Calculated properties

crystal, symmetry, system, theory, remark, result
PbGa2Te4, Cccm, -, HSE06, without LO-TO splitting, highest zone-center phonon 237 cm⁻¹
Mg3Y3Zn2Al, P-62m, -, PBEsol, -, lowest optical phonon at the zone centre (negative if imaginary) 96.08 cm⁻¹; resistivity from phonons at 300 K (in the basal plane) 113.6 μΩ cm; resistivity from phonons at 300 K (along c) 23.59 μΩ cm; electron-phonon coupling constant λ 0.331; electrons' mean free path at 300 K 5.014 nm
tetragonal Sc2CrAuC, P4/mmm, pressure: 4 GPa, r²SCAN, -, density of states within about 0.2 eV of the Fermi level 0.391 states/eV per atom; spin polarisation near the Fermi level 26.84 %
VIrGa, P-62m, -, LAK, -, calculated band gap 0.00 eV